Computed values

| Compound | Case | Theory | Remark | Result |
|---|---|---|---|---|
| chlorine-modified amorphous HfO₂ in which 3.3 out of 6.7 OH per nm² have been substituted by Cl | 1.20 nm² supercell | r²SCAN+rVV10 | a rebuilt layer, which a real surface needn't reach; from a provisional projection; one patch of a glass that a learned potential made | initial-state average ICOHP of the back bonds to O left unbroken, for surface Hf that gains 1 added Cl neighbours -4.40 eV; avg. ICOHP (Hf–O back bonds, intact), after modification, surface Hf bound to 1 added Cl -4.40 eV |
| rearranged form of α-cristobalite SiO2(101) with NH2, after replacing 2.5 NH2 per nm² by Cl | 1.63 nm² supercell | r²SCAN+rVV10 | from a provisional projection; the surface is metastable, as it has a lower form | initial-state average ICOHP of the back bonds to O left unbroken, for surface Si that gains 1 added Cl neighbours -8.90 eV; avg. ICOHP (Si–O back bonds, intact), after modification, surface Si bound to 1 added Cl -8.94 eV |
| initially clean amorphous InGaZnO₄ after adsorption of 6.0 HCl/nm² | 1.16 nm² supercell | r²SCAN+rVV10 | a rebuilt layer, which a real surface needn't reach; from a provisional projection; one patch of a glass that a learned potential made | initial-state average ICOHP of the back bonds to O left unbroken, for surface In that gains 1 added Cl neighbours -4.43 eV; avg. ICOHP (In–O back bonds, intact), after modification, surface In bound to 1 added Cl -3.71 eV |
| initially clean α-Al₂O₃(0001) surface with 5.1 O atoms per nm² each replaced by 2 F | 1.37 nm² supercell | r²SCAN+rVV10 | from a provisional projection | initial-state average ICOHP of the back bonds to O left unbroken, for surface Al that gains 1 added F neighbours -5.31 eV; avg. ICOHP (Al–O back bonds, intact), after modification, surface Al bound to 1 added F -5.18 eV |